When monoclinic Hg3Sn2Se2Te3 (C2/m, No. 12) is calculated with DFT-LDA, the formation energy is -0.2 eV/atom.
When orthorhombic Ru2PdNi3GeSi2 (Ama2, No. 40) is calculated with GGA-PBEsol, the density of states within about 0.4 eV of the Fermi level is 0.609 states/eV per atom.
When tetragonal W-Co-Al compound W2Co3Al3 (P4mm, No. 99) (cell parameters taken from Ti2Co3Al3) is calculated with GGA-PBEsol, the density of states within about 0.2 eV of the Fermi level is 0.835 states/eV per atom.
We ran SOGGA11 on orthorhombic gold copper telluride (AuCuTe) (Cmcm, No. 63) and found that its density of states within about 0.2 eV of the Fermi level is 0.138 states/eV per atom.